Within DFT-r2SCAN, an In atom (neighbours O at 2.05, 2.05, 2.11, 2.17 and 2.38 Å; nearest metal In at 3.16 Å; 3.01 Å from the defect) at an O vacancy (charge +1; the missing O was bonded to 3 In; nearest metals In at 2.2 Å, In at 2.3 Å, In at 3.0 Å, Zn at 3.2 Å and In at 3.7 Å) in underdense amorphous InGaZnO4 of density 4.75 g/cm³ (remark: not checked against measurements; a learned potential made the glass; this method's Ga and In couplings were 30 to 70% too small in two measured radicals; the isotropic part lacks core polarization; this form is never the stable one in HSE06) is found to have an isotropic ¹¹⁵In hyperfine coupling of 249 MHz, a principal ¹¹⁵In hyperfine value (smallest in size) of 248 MHz, a principal ¹¹⁵In hyperfine value (middle in size) of 248 MHz and a principal ¹¹⁵In hyperfine value (largest in size) of 250 MHz.